{"compound": "Ba2GaNbO6", "space_group": "P4/mmm", "system": "-2.4% uniaxial strain along [100], other dimensions held", "method": "MACE-MPA-0 (machine-learned potential)", "strain energy [meV atom⁻¹]": 7.043, "σ (uniaxial, tension positive) [GPa]": -7.077}
{"compound": "In6PAs5", "space_group": "C222", "system": "+2% biaxial strain in the (100) plane", "method": "PBEsol", "strain energy [meV atom⁻¹]": 4.533, "average of the two in-plane principal stresses (tension taken as positive) [GPa]": 1.425}
{"compound": "In5GaP4Sb2", "space_group": "Cm", "system": "-1.6% biaxial strain in the (001) plane", "method": "r2SCAN", "strain energy [meV atom⁻¹]": 4.760, "average of the two in-plane principal stresses (tension taken as positive) [GPa]": -1.735}
{"compound": "CaGa4O7", "space_group": "C2/c", "system": "+1.5% shear strain between [100] and [010]", "method": "PBEsol", "strain energy [meV atom⁻¹]": 0.195, "τ_shear [GPa]": 0.307}
{"compound": "La2Sn2O7", "space_group": "Fd-3m", "system": "+1.5% shear strain between [001] and [110]", "method": "r2SCAN", "strain energy [meV atom⁻¹]": 0.900, "τ_shear [GPa]": 1.371}
{"compound": "ferroelectric LiTaO3", "space_group": "R3c", "system": "+3.38% shear strain between [0001] and [11-20]", "method": "SevenNet-l3i5 (machine-learned potential)", "strain energy [meV atom⁻¹]": 2.629, "τ_shear [GPa]": 2.278}
{"compound": "ZrWN2", "space_group": "P-6", "system": "-1% biaxial strain in the (0001) plane", "method": "MACE-MPA-0 (machine-learned potential)", "strain energy [meV atom⁻¹]": 2.772, "average of the two in-plane principal stresses (tension taken as positive) [GPa]": -3.938}
{"compound": "normal spinel MgAl2O4", "system": "-1.5% uniaxial strain along [111]", "method": "MACE-MPA-0 (machine-learned potential)", "strain energy [meV atom⁻¹]": 2.317, "σ (uniaxial, tension positive) [GPa]": -5.100}
{"compound": "SrCu6F8", "space_group": "R-3", "system": "+1.5% biaxial strain in the (0001) plane", "method": "MACE-MPA-0 (machine-learned potential)", "strain energy [meV atom⁻¹]": 1.311, "average of the two in-plane principal stresses (tension taken as positive) [GPa]": 1.058}
{"compound": "HfCu4Zn", "space_group": "F-43m", "system": "-1.5% uniaxial strain along [110], other dimensions held", "method": "PET-OMat-S (machine-learned potential)", "strain energy [meV atom⁻¹]": 2.239, "σ (uniaxial, tension positive) [GPa]": -3.540}
{"compound": "scheelite ZrGeO4", "system": "+6.75% shear strain between [100] and [001]", "method": "SevenNet-l3i5 (machine-learned potential)", "strain energy [meV atom⁻¹]": 9.943, "τ_shear [GPa]": 4.306}
{"compound": "AgSe2O5", "space_group": "C2/c", "system": "-4.5% biaxial strain in the (001) plane", "method": "SevenNet-l3i5+D3(BJ) (machine-learned potential)", "strain energy [meV atom⁻¹]": 9.505, "average of the two in-plane principal stresses (tension taken as positive) [GPa]": -2.281}
{"compound": "UBi2O6", "space_group": "P-3m1", "system": "+1% biaxial strain in the (0001) plane", "method": "PBEsol+SOC", "strain energy [meV atom⁻¹]": 2.072, "average of the two in-plane principal stresses (tension taken as positive) [GPa]": 2.364}
{"compound": "BaSrZn2Sn2", "space_group": "P-3m1", "system": "-2.4% biaxial strain in the (0001) plane", "method": "MACE-MPA-0 (machine-learned potential)", "strain energy [meV atom⁻¹]": 8.971, "average of the two in-plane principal stresses (tension taken as positive) [GPa]": -2.164}
{"compound": "Na2ScTiO4", "space_group": "P2/m", "system": "+0.8% biaxial strain in the (001) plane", "method": "r2SCAN", "remark": "doubtful", "strain energy [meV atom⁻¹]": 1.129}
{"compound": "MnCo3Ga2", "space_group": "P-3m1", "system": "+2.4% uniaxial strain along [1-100], other dimensions held", "method": "MACE-MPA-0 (machine-learned potential)", "strain energy [meV atom⁻¹]": 6.417, "σ (uniaxial, tension positive) [GPa]": 6.894}
{"compound": "SiCl3", "space_group": "R-3", "system": "+0.75% shear strain between [1-100] and [11-20]", "method": "r2SCAN+D3(BJ)", "strain energy [meV atom⁻¹]": 0.036, "τ_shear [GPa]": 0.050}
{"compound": "arsenopyrite-type IrN2", "system": "-2.25% biaxial strain in the (100) plane, other dimensions held", "method": "PBEsol", "remark": "doubtful: two programs disagree under PBEsol", "strain energy [meV atom⁻¹]": 31.93}
{"compound": "InN", "space_group": "F-43m", "system": "+6.75% shear strain between [110] and [001]", "method": "r2SCAN+D3(BJ)", "strain energy [meV atom⁻¹]": 18.50, "τ_shear [GPa]": 5.711}
{"compound": "Ta2CrFeRu2", "space_group": "C2/m", "system": "+3% uniaxial strain along [100]", "method": "MACE-MPA-0 (machine-learned potential)", "strain energy [meV atom⁻¹]": 8.220, "σ (uniaxial, tension positive) [GPa]": 5.928}
{"compound": "Ga4AlSb5", "space_group": "Cm", "system": "+1.6% biaxial strain in the (11-20) plane, other dimensions held", "method": "r2SCAN", "strain energy [meV atom⁻¹]": 5.695, "average of the two in-plane principal stresses (tension taken as positive) [GPa]": 1.980}
{"compound": "corundum-type Mg4Ta2O9", "system": "+1% biaxial strain in the (11-20) plane", "method": "SevenNet-0 (machine-learned potential)", "strain energy [meV atom⁻¹]": 1.783, "average of the two in-plane principal stresses (tension taken as positive) [GPa]": 2.530}
{"compound": "CdBe4S3Te2", "space_group": "Imm2", "system": "+2.25% shear strain between [001] and [100]", "method": "PET-MAD-S 1.6 (machine-learned potential)", "strain energy [meV atom⁻¹]": 1.550, "τ_shear [GPa]": 1.106}
{"compound": "NaLi2AcP2", "space_group": "P-3m1", "system": "-0.8% uniaxial strain along [0001]", "method": "PET-OMat-S (machine-learned potential)", "strain energy [meV atom⁻¹]": 0.313, "σ (uniaxial, tension positive) [GPa]": -0.650}
{"compound": "BaSi7P10", "space_group": "P1", "system": "+1.6% biaxial strain in the (001) plane, other dimensions held", "method": "PBEsol", "strain energy [meV atom⁻¹]": 4.464, "average of the two in-plane principal stresses (tension taken as positive) [GPa]": 2.229}
{"compound": "SiTe", "space_group": "C2", "system": "+0.5% uniaxial strain along [100]", "method": "r2SCAN+D3(BJ)", "strain energy [meV atom⁻¹]": 0.055, "σ (uniaxial, tension positive) [GPa]": 0.112}
{"compound": "Cd2Zr3O8", "space_group": "C2/m", "system": "+1.5% biaxial strain in the (010) plane, other dimensions held", "method": "PBEsol", "strain energy [meV atom⁻¹]": 4.656, "average of the two in-plane principal stresses (tension taken as positive) [GPa]": 3.793}
{"compound": "Cd6S2SeTe3", "space_group": "P3m1", "system": "-1% uniaxial strain along [0001]", "method": "PBEsol", "strain energy [meV atom⁻¹]": 0.610, "σ (uniaxial, tension positive) [GPa]": -0.566}
{"compound": "beta-MgMoO4", "space_group": "C2/m", "system": "+4.5% uniaxial strain along [100], other dimensions held", "method": "SevenNet-l3i5 (machine-learned potential)", "strain energy [meV atom⁻¹]": 11.21, "σ (uniaxial, tension positive) [GPa]": 5.488}
{"compound": "Ag2ZnSiO4", "space_group": "Pc", "system": "+1.6% biaxial strain in the (001) plane", "method": "r2SCAN", "strain energy [meV atom⁻¹]": 2.102, "average of the two in-plane principal stresses (tension taken as positive) [GPa]": 1.782}
{"compound": "Fe5Co2Ni5", "space_group": "C2/m", "system": "+2.25% shear strain between [010] and [001]", "method": "EAM (force field)", "strain energy [meV atom⁻¹]": 1.794, "τ_shear [GPa]": 2.270}
{"compound": "Ta2Nb2CN3", "space_group": "Cm", "system": "-1% uniaxial strain along [100]", "method": "SevenNet-l3i5 (machine-learned potential)", "strain energy [meV atom⁻¹]": 1.340, "σ (uniaxial, tension positive) [GPa]": -3.873}